{"compound": "NiCO3·5H2O", "space_group": "P-1", "method": "r2SCAN+rVV10", "ΔEf [eV atom⁻¹]": -1.14}
{"compound": "ScLa3Ge3", "space_group": "Pnma", "method": "r²SCAN", "remark": "the magnetic order is undecided", "maximum local moment m_max [Bohr magnetons]": 0.17, "magnetization [T]": 0.00, "absolute DOS spin polarization at EF [%]": 0.00, "lowest energy among non-FM spin configurations, referenced to FM [meV per magnetic atom]": -1}
{"compound": "MoW2MgN6", "space_group": "P6_3/mmc", "method": "r²SCAN", "ρ [g/cm3]": 9.94, "crystal binding energy relative to isolated atoms [eV atom⁻¹]": 5.86}
{"compound": "RbAgFeF6", "space_group": "Pnma", "method": "r2SCAN+U", "volume [Å3/atom]": 15.4}
{"compound": "Ti4Mn5NiGe2", "space_group": "Amm2", "method": "r²SCAN", "maximum local moment m_max [Bohr magnetons]": 3.04, "magnetization [T]": 0.33, "absolute DOS spin polarization at EF [%]": 12, "lowest energy among non-FM spin configurations, referenced to FM [meV per magnetic atom]": -32}
{"compound": "SnCu2O5", "space_group": "P2/c", "method": "r2SCAN+rVV10", "volume [Å3/atom]": 12.1}
{"compound": "CuV7K4As8", "space_group": "C2", "method": "r²SCAN", "incompressibility [GPa]": 33}
{"compound": "Mn2CaGeN4", "space_group": "Pc", "method": "r²SCAN", "remark": "the magnetic order is undecided", "maximum local moment m_max [Bohr magnetons]": 3.76, "magnetization [T]": 0.19, "absolute DOS spin polarization at EF [%]": 60, "lowest energy among non-FM spin configurations, referenced to FM [meV per magnetic atom]": -115}
{"compound": "NbYF6", "space_group": "C2/m", "method": "r²SCAN", "volume [Å3/atom]": 14.9}
{"compound": "Nb2S5", "space_group": "R-3m", "method": "r2SCAN+rVV10", "ρ [g/cm3]": 4.30, "ΔE vs. competing phases [meV atom⁻¹]": 212, "crystal binding energy relative to isolated atoms [eV atom⁻¹]": 5.00, "total DOS at the Fermi energy [per eV per atom]": 0.60}
{"compound": "CoCuB2O5", "space_group": "P-1", "method": "r2SCAN+U", "calculated smallest valence-to-conduction band separation at the same k-point [eV]": 1.39}
{"compound": "Sn3NiCo3TiZr2", "space_group": "P3m1", "system": "double counting: fixed, bands: r2scan, kelvin: 600", "method": "r2SCAN+DMFT at 600 K with a fixed double counting, paramagnetic", "DMFT gap in the paramagnetic phase [eV]": 0.0, "DMFT long-time local moment along one axis in the paramagnetic state, maximum over sites [Bohr magnetons]": 0.71, "largest instantaneous local magnetic moment along one axis from DMFT [Bohr magnetons]": 1.56}
{"compound": "InCu6P3", "space_group": "P3m1", "method": "r2SCAN+rVV10", "volume [Å3/atom]": 15.2}
{"compound": "YCo5", "space_group": "P6/mmm", "method": "r2SCAN with spin-orbit coupling, self-consistent", "MAE per unit volume K in r2SCAN with self-consistent spin-orbit coupling [MJ/m³]": 6.80, "MAE per magnetic atom (r2SCAN, self-consistent) [meV]": 0.701}
{"compound": "CrScFeYN4", "space_group": "C2/m", "method": "r²SCAN", "ρ [g/cm3]": 5.65, "ΔE vs. competing phases [meV atom⁻¹]": 34, "crystal binding energy relative to isolated atoms [eV atom⁻¹]": 5.69}
{"compound": "Bi2ZnAgNi", "space_group": "P1", "method": "r2SCAN+rVV10", "volume [Å3/atom]": 22.3}